Computed values

* a shorted capacitor of polar (Pca21) HfO2 (111) between Re(0001) electrodes, 6 cation planes thick, hcp Re strained to fit the film, abrupt single-domain model, polarization counted from cubic fluorite: PBEsol with a finer k-mesh on r²SCAN+rVV10 geometries (remark: the same calculation in HSE06 missed its lab check) E_C − E_F at the interface that the polarisation points away from 1.66 eV, Φ_n (P pointing toward the interface) 1.83 eV, φ_Bp at the interface where P points from the electrode into the film 2.70 eV, hole Schottky barrier height with polarization pointing toward the interface 2.53 eV
* ZrSiO4 in I41/amd, F on O's site next to interstitial H, charge +1, spin 1/2, about C1 symmetry, nucleus: Zr with 7 O at 2.12 to 2.49 Å and 1 F at 2.35 Å, with the most spin: PBEsol on HSE06 geometries (remark: hardly checked against measurements for such a metal; this charge is never the stable one; much of the isotropic part may be the PAW potential's error; the isotropic part is numerically unsure by about 3 MHz; the orbital term is left out, and may be large; the isotropic part lacks core polarization) ⁹¹Zr isotropic hyperfine coupling constant 98.0 MHz
* orthorhombic Hf0.5Zr0.5O2(100) on amorphous SiO2, O atom (bonded to 3 Si at 1.80 to 1.86 Å; 4.7 Å from the defect's centre; 4.7 Å into the amorphous SiO2 from the other interface) at an O vacancy (charge +2; 4.6 Å into the amorphous SiO2 from the interface) in a stack: HSE06 ΔSCF (remark: atoms' shifts narrowly missed their lab check; one small model of the interface; the alloy is an ordered stand-in; atoms move off their sites; includes this model's interface dipole; not converged with the cell's size) ΔBE O 1s vs. the mean reference line in pristine orthorhombic Hf₀.₅Zr₀.₅O₂ 4.43 eV
* gaseous SiH2(OSiH3), name: dihydrido(siloxo)silicon: binary-encounter-Bethe (BEB) theory on G0W0 levels//ωB97X-D3(BJ) (remark: not checked against measurements) total electron-impact ionization cross section at 70 eV 9.83 Å², total electron-impact ionization cross section at 100 eV 9.37 Å², total electron-impact ionization cross section at 200 eV 7.21 Å², total electron-impact ionization cross section at 500 eV 4.13 Å², total electron-impact ionization cross section at 1000 eV 2.48 Å²
* a-InGaO (In:Ga = 1:2), In atom (with a share of the trapped electrons; neighbours O at 2.12, 2.14, 2.14, 2.15 and 2.40 Å; nearest metal Ga at 2.68 Å; 2.22 Å from the defect) at an O vacancy (charge 0; the missing O was bonded to 1 In and 2 Ga; nearest metals Ga at 1.2 Å, In at 2.2 Å, Ga at 2.6 Å, Ga at 2.8 Å and Ga at 3.5 Å): HSE06 ΔSCF on r²SCAN geometries (remark: not checked against measurements; a learned potential made the glass) In 3d binding energy relative to the average for indium in the defect-free film -0.95 eV
* BN in F4̄3m, Ti replacing B, charge -1, spin 1, about Td symmetry, nucleus: B with 4 N at 1.56 to 1.57 Å, 3.61 Å from the atom with the most spin, mean of 6 alike: DD-PBE0 on HSE06 geometries isotropic component of the boron-11 hyperfine interaction 0.13 MHz, axial part b of the boron-11 hyperfine tensor (where A∥ = a + 2b) 0.55 MHz, nuclear quadrupole coupling constant of ¹¹B -0.19 MHz, ∫(ρ↑ − ρ↓) dV over the atom's Voronoi cell 0.001 electrons
* surface step AlI₂* + CuI* → AlI₃* + Cu* on the Al/Cu-terminated (001) surface of η2-CuAl, indexed with b < c < a: rev-vdW-DF2 (remark: this method puts whole depositions too far uphill) reaction energy for separately adsorbed reactants and products 0.37 eV
* zinc-blende CdTe in F-43m, Cu on Cd's site, net spin 1 μB at charge 0 and 0 μB at charge -1: HISS (remark: from an extrapolated curve; such barriers missed their lab check, and real ones can be far lower) classical activation energy for hole capture at charge -1, from the CC diagram 0.03 eV, hole capture barrier from Marcus theory (initial charge state -1) 0.02 eV
* SrF₂(111) surface, reaction Sr(PMe3)* + 2 F* → Sr vacancy + SrF2(PMe3)(g) at a top Sr atom (originally bonded to 7 F), 1.29 nm² cell: rev-vdW-DF2//r²SCAN+rVV10 (remark: not checked against measurements) E_des(etch product) 5.99 eV
* fluorinated (001)-oriented m-HfO₂ slab with 7.6 bridge-bonded F atoms per nm², Cl atom (in Cl3Si; bonded to Si; one of 2 alike) of reacted SiCl4 (split into Cl3Si (on Hf and O) and Cl (on Hf)), coverage 0.95 per nm²: HSE06 ΔSCF on r²SCAN+rVV10 geometries (remark: not checked against measurements; one of several forms of this termination; the surface is metastable, as it has a lower form; other products may be lower) Cl 2p3/2 binding energy shift relative to Cl bonded to Si in gas-phase SiCl₄ -1.06 eV
* hafnon (HfSiO₄), Ni replacing Hf, charge 0, spin 1, about C1 symmetry, nucleus: O with 1 Si at 1.61 Å, 1 Ni at 2.04 Å and 1 Hf at 2.21 Å, 2.04 Å from the atom with the most spin: DD-PBE0 on HSE06 geometries isotropic ¹⁷O HFCC -25.4 MHz, anisotropic ¹⁷O hyperfine coupling constant b (A∥ = a + 2b) -3.27 MHz, ¹⁷O quadrupole coupling constant 3.33 MHz, ∫(ρ↑ − ρ↓) dV over the atom's Voronoi cell 0.028 electrons
* Ni₂Si in Pnma, vacancy-mediated Rh diffusion, on Ni's site, paired with a vacancy of Ni, axes b < a < c: r2SCAN Bader atomic charge of rhodium in the transition-state configuration -0.74 e, transition-state rhodium magnetic moment 0 μ_B, transition-state relaxation volume 2.8 Å³, d_min(Rh-Si) at the TS 2.37 Å, d_min(Rh-Ni) at the TS 2.59 Å
* NH₂/NH-terminated a-Si₃N₄ (4.3 NH₂ nm⁻², 4.3 NH nm⁻²), etch step (*N)3Si(NH2) + HF(g) → (*N)3SiF + NH3(g) (HF replacing NH2, with a neighbouring group of the surface as the proton's relay), at the Si that starts bonded to N at 1.72, N at 1.75, N at 1.77 and N at 1.77 Å, whose 1.72 Å bond breaks, 1.16 nm² cell: transition-state theory on RPBE//r²SCAN+rVV10 (remark: r2SCAN+rVV10 missed its lab check on barriers; its edge-sharing tetrahedra may be unusually reactive; one patch of a glass that a learned potential made; one site of one small amorphous model; the surface is metastable, as it has a lower form) log10 of the rate of passage through the TS in s⁻¹ per free site from the gas-phase reactant at 1 Torr and 250 °C -6.6, log10 of the rate of passage through the TS in s⁻¹ per free site from the gas-phase reactant at 1 Torr and 600 °C -3.3, decadic logarithm of the barrier-crossing rate constant in s⁻¹ from the adsorbed state at 25 °C -12.6, decadic logarithm of the barrier-crossing rate constant in s⁻¹ from the adsorbed state at 250 °C -2.0, decadic logarithm of the barrier-crossing rate constant in s⁻¹ from the adsorbed state at 600 °C 3.5
* gas-phase reaction Sc(OEt)3 + H2O → Sc(OH)(OEt)2 + EtOH: PBE0-D3(BJ) (remark: not checked against measurements) reaction entropy change at 298 K, 1 bar 18 J/(mol K)
* glassy GeSe, reaction Ge-Se + H2 → Ge-H + H-Se of one molecule with one Ge-Se bond, at one 2.48 Å bond picked for a low transition state, with the attacked Ge bonded to 2 Se and 2 Ge, and the leaving Se to 2 Ge at an angle of 86° to the bond, in the product: r²SCAN+rVV10 (remark: a learned potential made the glass; other bonds change too) Bader effective charge of the Ge being attacked 0.48 e, partial charge (Bader) on the leaving Se -0.17 e, atoms-in-molecules (AIM) net charge of the molecule's attacking hydrogen -0.29 e, Bader charge on the transferred H atom -0.04 e
* CH3NHCCH adsorbed on Al/Cu-terminated θ-CuAl2(101): rev-vdW-DF2 shortest C–Al bond length between adsorbate and surface 1.97 Å, shortest C–Cu bond length between adsorbate and surface 2.13 Å, length of the C–H bond in the adsorbed state 1.10 Å, length of the C–C bond in the adsorbed state 1.41 Å, maximum C–N bond distance in the adsorbate 1.45 Å, length of the N–H bond in the adsorbed state 1.02 Å
* bare (111)-oriented rhodium surface, ordered monolayer of the alcohol C18H38O (R-OH → RO* + ½ H2, R = octadecyl): optB88-vdW on rev-vdW-DF2 geometries (remark: not checked against measurements; a small difference, which magnifies errors) reaction energy per additional molecule as coverage goes from 4.02 to 4.60 nm⁻² (negative if favourable) -2.0 eV, reaction energy per additional molecule as coverage goes from 4.60 to 5.36 nm⁻² (negative if favourable) -1.3 eV
* (101) surface of α-cristobalite SiO₂ with OCH₃ at a coverage of 4.9 nm⁻², C atom (in CH3; bonded to 3 H, and to C of the surface) of reacted AlMe3 (split into C2H6Al (on O) and C2H6 (with CH3 from the slab, with no bond to the surface)), coverage 0.61 per nm²: PBEsol ΔSCF on r²SCAN+rVV10 geometries (remark: not checked against measurements; other products may be lower) C 1s core-level shift with respect to C bound to 3 H and Al in gaseous TMA -0.41 eV
* the gas-phase dissociation AlMe3(py) → AlMe2(py) + CH3, py: pyridine: CCSD(T)//ωB97X-D3(BJ) (remark: not checked against measurements) D_0 3.16 eV
* HfN in Fm3̄m, In diffusing interstitially: r2SCAN Bader charge on In in the most stable configuration -0.82 e, μ(In) in the lowest-energy state 0 μ_B, ΔV_rel (ground state) 31.5 Å³, shortest In-N distance in the lowest-energy state 2.02 Å, shortest In-Hf distance in the lowest-energy state 2.48 Å
* Mo₃Al in Pm3̄n, P bound to the Al vacancy, P next to 12 Mo, including the vacancy's formation, P taken from PH3 with release of H2, removed Al referred to the pure element: r2SCAN (remark: not checked against measurements) dissolution energy neglecting zero-point vibrations 0.20 eV, dissolution energy including zero-point vibrational energy 0.00 eV
* HfZrO₄ in Pc, defect pair of La replacing Zr and W replacing Hf, polar orthorhombic phase, Hf and Zr in alternate (001) planes, charge 0, spin 1/2, about C1 symmetry, nucleus: O with 1 W at 2.09 Å, 2 Zr at 2.15 to 2.37 Å and 1 Hf at 2.22 Å, 2.09 Å from the atom with the most spin: r²SCAN on HSE06 geometries ¹⁷O quadrupole coupling constant -2.07 MHz, ∫(ρ↑ − ρ↓) dV over the atom's Voronoi cell 0.040 electrons
* Si₀.₅Ge₀.₅(100) (2×1) reconstruction with one Cl on each atom of the dimers, etch step (*Ge)(*Si)(*SiCl)GeCl + Cl(g) → (*Ge)(*SiCl)GeCl2 + *Si• (Cl• breaking the Ge-Si back bond, from the Ge side), at a site where one Ge atom starts bonded to Cl at 2.16, Si at 2.41, Si at 2.47, Ge at 2.44 Å, 1.22 nm² cell: RPBE//r²SCAN+rVV10 (remark: not checked against measurements; one random arrangement of the alloy; without the halogen atom's spin-orbit coupling) E_ads before reaction (negative = bound) -0.12 eV
* short-circuited TiN(111)/ZrO₂(001)/TiN(111) capacitor with a polar Pca2_1 film and Ti-terminated electrodes, 8 cation planes thick, rock-salt TiN strained to fit the film, abrupt single-domain model, polarization counted from cubic fluorite, with 1 O removed for each outermost cation at its top interface, polarized away from the top interface: LDA on r²SCAN+rVV10 geometries (remark: not checked against measurements; a band edge is near the Fermi level in r2SCAN+rVV10, so carriers may spill into the film) out-of-plane electric field E_film (negative if opposed to the polarization P) -3.6 MV/cm
* the gas-phase dissociative electron attachment e⁻ + Cr(CO)4(NCMe) → Cr(CO)3(NCMe)⁻ + CO, NCMe: acetonitrile: PBE0-D3(BJ)//ωB97X-D3(BJ) (remark: not checked against measurements; the double hybrid and the other functionals disagree) thermochemical reaction threshold ΔE(0 K) -0.31 eV
* O-vacancy defect in an a-In-Ge-O film composition of In:Ge = 5:1 (atomic), mean over sites: HSE06 (relaxed in HSE06) (remark: a learned potential made the glass; not checked against measurements) lowest vacancy hopping barrier for a single hop in the +2 charge state 0.63 eV
* glassy Y₂O₃, reaction Y-O + HCl → Y-Cl + H-O of one molecule with one Y-O bond, at one 2.19 Å bond picked for a low transition state, with the attacked Y bonded to 6 O, and the leaving O to 3 Y at angles of 113° and 124° to the bond: r²SCAN+rVV10 (remark: a learned potential made the glass; other bonds change too; the molecule falls apart with no barrier; the attacked bond doesn't fully break) zero-point energy correction to the reaction energy (relative to the free gas and the empty glass) 0.16 eV
* a regular Si-Si bond near the interface of SiO2 on Si(110) (model 2), 1.8 Å into the Si from interface 2, at a site bonded to 1 O + 3 Si: HSE06 (remark: one site in one model) shortest distance across the site, Si-Si (charge state 0) 2.32 Å
* a-In–Ga–Zn–O with cation ratio In:Ga:Zn = 1:4:1, O atom (bonded to 3 Ga; 2.37 Å from the defect) at an O vacancy holding two H (charge +2; as one H on metal and a hydroxyl; the missing O was bonded to 1 In, 1 Ga and 2 Zn; nearest metals Zn at 1.9 Å, Zn at 2.0 Å, Ga at 2.2 Å, In at 2.4 Å and Ga at 3.5 Å): HSE06 on r²SCAN geometries (remark: such values missed their lab check; a learned potential made the glass; the structure isn't a minimum in HSE06) NQCC C_Q for ¹⁷O 6.33 MHz
* monoclinic Ga₂O₃, Sr replacing Ga, octahedral Ga site, charge -1, no free-carrier scattering, 1e20 defects/cm³, averaged over directions: PBEsol (partly with r²SCAN force constants) + T-matrix and Boltzmann transport (remark: the same calculation in r2SCAN missed its lab check on dopants that give free carriers; the defect's scattering is probably a little low) LTC at 300 K with the defect modelled solely by changes in interatomic force constants 13.0 W m-1 K-1
* Pd₂Al₃ in P3̄m1, unsupported nanowire of diameter 0.98 nm with its axis along [21̄1̄0], made, 20 atoms per repeat, as Al12Pd8: PBEsol on rescaled r²SCAN geometries (remark: this method missed its lab check on elements' work functions) electron work function 4.22 eV
* α-Al2O3 in R-3c, Mg on Al's site next to Y on Al's site, charge 0, spin 1/2, about C1 symmetry, nucleus: Al with 6 O at 1.85 to 1.98 Å, 1.87 Å from the atom with the most spin: r²SCAN on HSE06 geometries aluminum-27 nuclear quadrupole coupling eQV_zz/h -2.04 MHz, ∫(ρ↑ − ρ↓) dV over the atom's Voronoi cell -0.005 electrons